## cobalt monosilicide [P213], freestanding 1.1 nm (100) film, 20 atomic planes, top and bottom Co/Si-terminated and truncated 0.87 Å above the next Co/Si plane, ordered N adatoms on the top face at a coverage of 5.2 nm⁻², 300 K, in-plane transport along the less conducting <100> axis
PBEsol on rescaled r2SCAN geometries results
remark: not checked against measurements; functionals differ widely on its moments
ballistic conductance per unit width at E − EF = -0.2 eV: 3.58 G₀/nm
ballistic conductance per unit width at E − EF = -0.1 eV: 3.58 G₀/nm
ballistic conductance per unit width at E − EF = +0.1 eV: 3.68 G₀/nm
ballistic conductance per unit width at E − EF = +0.2 eV: 3.41 G₀/nm

## amorphous In-Ga-Zn oxide (In:Ga:Zn = 3:1:2), O atom (of a hydroxyl; neighbours In at 2.08 Å (which has 6 O), In at 2.13 Å (6 O), Zn at 2.15 Å (5 O); H at 1.005 Å; 1.01 Å from the defect) at interstitial H (charge +1; as a hydroxyl; nearest metals In at 2.5 Å, Ga at 2.5 Å, In at 2.6 Å, In at 2.7 Å and Zn at 2.8 Å), 1 eV broadening, energy scale calibrated to ZnO's measured peak
r2SCAN with a full core hole results
remark: such values missed their lab check; a learned potential made the glass
oxygen K-edge photoabsorption onset (defined by σ reaching 0.25 Mb): 533.22 eV
E_centroid (O K-edge XAS, 528–548 eV): 539.75 eV
energy position of peak 1 of 3 in the O K-edge X-ray absorption near-edge structure: 534.3 eV
position of the 2nd of 3 oxygen K-edge absorption peaks: 539.8 eV
O K-edge XAS peak energy E_peak (3rd of 3): 542.1 eV

## titanium disilicide [Fddd], freestanding 0.62 nm (010) film, a < b < c, 9 atomic layers thick, both surfaces Si-terminated and cut 0.72 Å above the next Ti layer, ordered F adlayer of 4.9 atoms/nm² on the top surface, transport along [10-1] at 300 K
RPBE on rescaled r2SCAN geometries results
remark: not checked against measurements
ballistic conductance per unit width at E − EF = -0.2 eV: 3.14 G₀/nm
ballistic conductance per unit width at E − EF = -0.1 eV: 2.47 G₀/nm
ballistic conductance per unit width at E − EF = +0.1 eV: 2.49 G₀/nm
ballistic conductance per unit width at E − EF = +0.2 eV: 3.12 G₀/nm

## reaction SiH2I2* → SiHI2* + H* on Si-terminated IrSi(011) (axes b < a < c) precovered with 2.5 CH2CHCH2 per nm², cell cross-section 1.57 nm^2
optB88-vdW//rev-vdW-DF2 results
remark: not checked against measurements; it may split as it lands; the layer rearranges into a higher form than its reference, and a lower one may exist
energy of reaction with all species adsorbed separately: -1.64 eV